Simulation summary

Au2TaTe4 (I-42m) was studied in r2SCAN+rVV10, where its net magnetic moment μ equals 0.0 Bohr magnetons per atom.
MoF4 (I4/m) was studied in r2SCAN+U+rVV10, where its net magnetic moment μ equals 0.0 Bohr magnetons per atom.
TiRu3B2 (Pm) was studied in r2SCAN (remark: the magnetic order is undecided), where its net magnetic moment μ equals 0.1 Bohr magnetons per atom.
CrP2N5 (P21/c) was studied in HSE06+D3, where its net magnetic moment μ equals 0.0 Bohr magnetons per atom.
Cu3SnO5 (P63/mmc) was studied in r2SCAN+rVV10 (remark: the magnetic order is undecided), where its net magnetic moment μ equals 0.1 Bohr magnetons per atom.
Zr9C (R3m) was studied in r2SCAN, where its net magnetic moment μ equals 0.0 Bohr magnetons per atom.
Within r2SCAN, Ti5Mn7Sn4 (P-43m) is found to have a net magnetic moment μ of 1.0 Bohr magnetons per atom.
Within r2SCAN, CaCuNiTe3 (Pm) is found to have a net magnetic moment μ of 0.0 Bohr magnetons per atom.
Within r2SCAN, AlBO3 (P21/c) is found to have a net magnetic moment μ of 0.0 Bohr magnetons per atom.
Within r2SCAN+rVV10, Al2HfS5 (P63mc) is found to have a net magnetic moment μ of 0.0 Bohr magnetons per atom.
Al4Si3 (Pmma) was studied in r2SCAN, where its net magnetic moment μ equals 0.0 Bohr magnetons per atom.
ScTi5N6 (C2/m) was studied in r2SCAN, where its net magnetic moment μ equals 0.0 Bohr magnetons per atom.
LuNiGa2S5 (P3m1) was studied in rev-vdW-DF2, where its net magnetic moment μ equals 0.0 Bohr magnetons per atom.
ReB2 (R-3m) was studied in r2SCAN, where its net magnetic moment μ equals 0.0 Bohr magnetons per atom.
Within HSEsol, Cs2NaInBi2 (Ibam) is found to have a net magnetic moment μ of 0.0 Bohr magnetons per atom.
Within r2SCAN, Lu2Fe9B (P6/mmm) is found to have a net magnetic moment μ of 1.7 Bohr magnetons per atom.